Simulation summary

orthorhombic MoRuTi2N2 in Imm2 / r2SCAN+D3(BJ)+SOC / density of states within about 0.2 eV of the Fermi energy: 0.349 states/eV per atom
tetragonal AlRu4Nb3 in I4/mmm / DFT (r2SCAN) / density of states within about 0.2 eV of the Fermi energy: 0.697 states/eV per atom
cubic MnFeNb2 in Fm-3m / DFT (PBEsol) / density of states within about 0.2 eV of the Fermi energy: 0.842 states/eV per atom / average band velocity magnitude at EF: 3.166 10⁵ m/s / electron spin polarization in an energy window around EF: 52.00 % / VRH shear modulus G: 74.82 GPa / modulus of elasticity (Hill average): 202.3 GPa / C11: 355.7 GPa
ZnAu2Sn in Fm-3m, on the lattice of MgAu2Sn / DFT (PBEsol) / density of states within about 0.2 eV of the Fermi energy: 0.399 states/eV per atom / average band velocity magnitude at EF: 11.38 10⁵ m/s / isotropically averaged Drude plasma energy: 8.766 eV / directionally averaged resistivity–mean free path product: 7.755 10⁻¹⁶ Ω m²
TiPdGe in P-6m2 / HISS+SOC / density of states within about 0.2 eV of the Fermi energy: 0.253 states/eV per atom / average band velocity magnitude at EF: 4.560 10⁵ m/s
TaCr2 in Fd-3m, +1% uniaxial strain along [111] / DFT (PBEsol) / density of states within about 0.2 eV of the Fermi energy: 1.010 states/eV per atom / energy relative to the unstrained structure: 0.997 meV atom⁻¹ / uniaxial normal stress (compression negative): 2.449 GPa
tetragonal Nb2Hf2N3 in I4/mmm / optPBE-vdW / density of states within about 0.2 eV of the Fermi energy: 0.442 states/eV per atom
δ-Sb2Te / r2SCAN+D4 / density of states within about 0.2 eV of the Fermi energy: 0.072 states/eV per atom
LaRuRh2B in P4/mmm, on the lattice of ScRuRh2B / hybrid DFT (HSE06) / density of states within about 0.2 eV of the Fermi energy: 0.429 states/eV per atom
tetragonal ZnRu2W in P4/mmm / WC / density of states within about 0.2 eV of the Fermi energy: 0.534 states/eV per atom / average band velocity magnitude at EF: 3.803 10⁵ m/s
Mg4CuGa in I422, +3% biaxial strain in the (100) plane / hybrid DFT (HSE06) / density of states within about 0.2 eV of the Fermi energy: 0.291 states/eV per atom / energy relative to the unstrained structure: 4.368 meV atom⁻¹ / average in-plane stress (σxx + σyy)/2 (tensile > 0): 1.401 GPa
TaNbInC in P-6m2 / DFT (PBEsol) / density of states within about 0.2 eV of the Fermi energy: 0.414 states/eV per atom / VRH shear modulus G: 109.7 GPa / modulus of elasticity (Hill average): 273.4 GPa / C11: 322.8 GPa / C12: 88.25 GPa / C13: 124.3 GPa
Ca2CuGa in Fm-3m / PBEsol+D3 / density of states within about 0.2 eV of the Fermi energy: 0.628 states/eV per atom / average band velocity magnitude at EF: 5.935 10⁵ m/s
trigonal Pb2ZrS3Se3 in P3m1 / DFT-LDA / density of states within about 0.2 eV of the Fermi energy: 0.228 states/eV per atom
rhombohedral BiGaCo2O6 in R3 / hybrid DFT (HSE06) (remark: not the ground state) / density of states within about 0.2 eV of the Fermi energy: 0.098 states/eV per atom / electron spin polarization in an energy window around EF: 92.99 % / largest on-site spin moment: 2.678 μB
orthorhombic AlHf2Si2 in Immm, (010) plane strained biaxially by +0.8% / hybrid DFT (HSE06) / density of states within about 0.2 eV of the Fermi energy: 0.336 states/eV per atom / energy relative to the unstrained structure: 1.845 meV atom⁻¹ / average in-plane stress (σxx + σyy)/2 (tensile > 0): 2.178 GPa